Q: What does SCAN+rVV10 give for SnReS2Se2 (space group Pm) (at 4 GPa)?
A: The DOS within ~0.2 eV of EF is 0.572 states/eV per atom.

Q: What does PBE0-1/3 give for Ca4Sn2S3O5 (space group Pm)?
A: The calculated band gap is 3.20 eV.

Q: What does HSE give for cubic CoRu2Sb (space group Fm-3m, #225) (+2% (111) biaxial strain)?
A: The DOS within ~0.2 eV of EF is 0.286 states/eV per atom, the spin polarization near EF is 47.89 % and the largest local magnetic moment (spin contribution) is 2.248 μB.

Q: What does PET-OMat-S (machine-learned potential) give for tetragonal CaCrMnP2 (space group I-4m2, #119)?
A: The B0 is 55 GPa.

Q: What does r²SCAN give for rhombohedral MnTeS2 (space group R-3m, #166) (-1% (0001) biaxial strain) (remark: doubtful)?
A: The local orbital moment on the most magnetic species is 0.004 μB, the total energy per atom referenced to zero strain is 1.513 meV atom⁻¹ and the mean biaxial stress (tension positive) is -1.159 GPa.

Task: estimate the PBEsol+U+SOC result for tetragonal CuAl3P2S2 (space group P-4m2, #115).
Answer: reciprocal of the direction-averaged inverse hole effective mass 0.452 mₑ, arithmetic mean of the Voigt and Reuss shear moduli 39.16 GPa, aggregate Young's modulus Y (VRH) 101.8 GPa, C11 151.4 GPa and C12 39.78 GPa

Task: estimate the r2SCAN+SOC result for cubic MnBiO3 (space group Pm-3m, #221).
Answer: net magnetic moment μ 0.76 μ_B/atom
Measurements on MnBiO3 (perovskite) find a saturation moment per atom of 0.72 μB.

Task: estimate the r2SCAN+SOC result for orthorhombic Ca3MgZn3 (space group Imm2, #44).
Answer: DOS within ~0.2 eV of EF 0.661 states/eV per atom

Q: What does TASK give for Sr2CaNAs (space group Imma)?
A: The reciprocal of the direction-averaged inverse hole effective mass is 0.427 mₑ.

Task: estimate the GAM result for monoclinic Hf2TiPd4P4 (space group Pm, #6) (-2.25% strain applied along the [001] axis).
Answer: total energy per atom referenced to zero strain 6.684 meV atom⁻¹ and axial stress under uniaxial loading (tensile positive) -5.905 GPa

Task: estimate the SevenNet-l3i5 (machine-learned potential) result for triclinic Ba8Cu3Ag3Zn2 (space group P1, #1).
Answer: formation energy -0.19 eV per atom

Q: What does r2SCAN-L give for rhombohedral CoPt (space group R-3m, #166) (9 GPa)?
A: The net magnetic moment μ is 1.05 μ_B/atom.
Experimentally, CoPt (L1_0, P4/mmm) at ambient pressure has a saturation moment per atom of 0.95 μB (sample only partially ordered, neutron diffraction).

Task: estimate the PET-OMat-S (machine-learned potential) result for trigonal Nb3Co8Zn (space group P3m1, #156).
Answer: B0 194 GPa

Q: What does optB88-vdW give for tetragonal Co4IrAl5 (space group P4/mmm, #123) (remark: doubtful: it includes the strain energy of another functional's geometry)?
A: The formation energy is -0.66 eV per atom.

Q: What does r²SCAN give for rhombohedral Ga7P2N2Sb3 (space group R3m, #160)?
A: The DOS within ~0.4 eV of EF is 0.106 states/eV per atom.

Task: estimate the r²SCAN result for trigonal V2Pt2Se7Te (space group P3m1, #156) (FM).
Answer: DOS within ~0.4 eV of EF 0.438 states/eV per atom, spin polarization near EF 69.22 % and largest local magnetic moment (spin contribution) 1.544 μB